formula & space group & method & result \\
\hline
In₂ZnCsSb₃ & P4₂/mmc, No. 131 & r2SCAN+rVV10 & density 5.36 g/cm³; energy above competing phases 17 meV/atom; cohesive energy 2.63 eV/atom \\
Sn₂Mg & I4₁/amd, No. 141 & r2SCAN & density 5.83 g/cm³; energy above competing phases 160 meV/atom; cohesive energy 2.71 eV/atom; states at Fermi level 0.45 per eV per atom \\
NiLi₂Si & R-3m, No. 166 & r2SCAN & density 3.53 g/cm³; cohesive energy 3.50 eV/atom; states at Fermi level 0.371 per eV per atom \\
MgAgO₂ & P6₃/mmc, No. 194 & r2SCAN & density 5.54 g/cm³; cohesive energy 3.94 eV/atom; states at Fermi level 0.611 per eV per atom \\